compound	symmetry	functional	remark	energy of mixing from BaGeO3 and BaSnO3 in the P212121 structure [meV/atom]
Sn3Ba4GeO12	#1	GGA-PBEsol	doubtful: the cell and its end members may not have kept one structure	7.714
SnBa4Ge3O12	#1	DFT-LDA	doubtful: it includes the strain energy of another functional's geometry	12.55